1. AgCuNi6Co4 (space group I4/mmm): PBEsol+DMFT largest lasting moment of a d shell in the paramagnet 1.179 μB, largest instantaneous moment of a d shell 1.722 μB, mass enhancement of the quasiparticles 2.739
2. TiTaAlN (space group P-6m2): PBEsol+DMFT largest lasting moment of a d shell in the paramagnet 0.122 μB, largest instantaneous moment of a d shell 1.562 μB, mass enhancement of the quasiparticles 1.106
3. Ir2NbTaLa (space group I-4m2): PBEsol+DMFT largest lasting moment of a d shell in the paramagnet 0.075 μB, largest instantaneous moment of a d shell 1.717 μB, mass enhancement of the quasiparticles 1.024
4. Cr4La2Si3GeC2 (space group I4mm): PBEsol+DMFT largest lasting moment of a d shell in the paramagnet 0.951 μB, largest instantaneous moment of a d shell 2.135 μB, mass enhancement of the quasiparticles 1.984
5. TaRuCoMg (space group F-43m): PBEsol+DMFT largest lasting moment of a d shell in the paramagnet 0.067 μB, largest instantaneous moment of a d shell 1.409 μB, mass enhancement of the quasiparticles 1.248
6. NbN (space group I41md), +2.4% biaxial strain in the (001) plane, other dimensions held: PBEsol+DMFT largest lasting moment of a d shell in the paramagnet 0.000 μB, largest instantaneous moment of a d shell 1.576 μB
7. ZnCo2V (space group P4/mmm): PBEsol+DMFT largest lasting moment of a d shell in the paramagnet 0.309 μB, largest instantaneous moment of a d shell 1.845 μB, mass enhancement of the quasiparticles 1.532
8. NiCu2I4 (space group I-42m): PBEsol+DMFT largest lasting moment of a d shell in the paramagnet 0.761 μB, largest instantaneous moment of a d shell 1.030 μB, mass enhancement of the quasiparticles 1.492
9. L21 AlCo2Ta: PBEsol+DMFT largest lasting moment of a d shell in the paramagnet 0.490 μB, largest instantaneous moment of a d shell 1.456 μB, mass enhancement of the quasiparticles 1.878
10. AlMoW4 (space group P4/mmm): PBEsol+DMFT largest lasting moment of a d shell in the paramagnet 0.117 μB, largest instantaneous moment of a d shell 1.739 μB, mass enhancement of the quasiparticles 1.018
11. CuNi2MnN (space group P4/mmm): PBEsol+DMFT (remark: not the ground state) largest lasting moment of a d shell in the paramagnet 3.448 μB, largest instantaneous moment of a d shell 3.621 μB
12. Pt2Mo (space group Immm), -2% uniaxial strain along [010]: PBEsol+DMFT largest lasting moment of a d shell in the paramagnet 0.102 μB, largest instantaneous moment of a d shell 1.787 μB, mass enhancement of the quasiparticles 1.080
13. HfCo2Si2 (space group I4/mmm): PBEsol+DMFT largest lasting moment of a d shell in the paramagnet 0.121 μB, largest instantaneous moment of a d shell 1.347 μB, mass enhancement of the quasiparticles 1.233
14. Ti2C (space group R-3m): PBEsol+DMFT largest lasting moment of a d shell in the paramagnet 0.109 μB, largest instantaneous moment of a d shell 1.569 μB, mass enhancement of the quasiparticles 1.141
15. CrSe2 (space group Pa-3): PBEsol+DMFT largest lasting moment of a d shell in the paramagnet 3.180 μB, largest instantaneous moment of a d shell 3.449 μB
16. V3S2 (space group I4/mmm): PBEsol+DMFT largest lasting moment of a d shell in the paramagnet 0.208 μB, largest instantaneous moment of a d shell 1.852 μB, mass enhancement of the quasiparticles 1.271